Computed values

compound; space group; theory; remark; magnetic moment per atom [Bohr magnetons per atom]
InTh₄Te₃; Im-3m; r2SCAN+rVV10; -; 0.0
SrFe₇Sc₁₅InS₃₂; R3m; DFT-r2SCAN; -; 0.1
Cs₁₂Ag₅CuSnTa₅Te₂₀Se₄; F222; r2SCAN+rVV10; -; 0.0
ZnGa₅HfN₇; P1; DFT-r2SCAN; -; 0.0
Pb₃Zr₂TiO₉; P3m1; DFT-r2SCAN; -; 0.0
AuTh₂Nb₃O₁₂; C2/c; DFT-r2SCAN; -; 0.0
Ti2V3CrB2C4; Pmmn; DFT-r2SCAN; -; 0.0
CaSiF6; P63/m; DFT-r2SCAN; -; 0.0
Mg2HfTiO6; Ibca; r2SCAN+U; -; 0.0
Ni₂Ge₂P; P2₁/m; DFT-r2SCAN; -; 0.0
Sn2GeO6; Pbcn; r2SCAN+rVV10; -; 0.0
AgTaO₃; R-3; DFT-r2SCAN; -; 0.0
TlAs; F-43m; r2SCAN+rVV10; -; 0.0
antiperovskite Sr₃SbN; -; r2SCAN+rVV10; -; 0.0
Fe2VSi; Ama2; DFT-r2SCAN; -; 0.9
Sr₃Ta₄O₁₃; P2₁; r2SCAN+rVV10; -; 0.0
CrPO₄; C2/m; DFT-r2SCAN; -; 0.0
Tm4Ir3Pt9; Pm-3m; BEEF-vdW; 4f moments left out; 0.0
otavite (CdCO₃); R-3c; DFT-r2SCAN; -; 0.0
Na₂PtCuSn₂; P3m1; DFT-r2SCAN; -; 0.0
Sr₂SbO₂(PO₄); Cmc2₁; DFT-r2SCAN; -; 0.0
Ca₃La₃RuPd₅Sn₃; Amm2; DFT-r2SCAN; -; 0.0
FeCo₃Pt₂; Cmmm; DFT-r2SCAN; -; 1.6
Sr₃Mg₂RuO₃; P4/nmm; DFT-r2SCAN; -; 0.0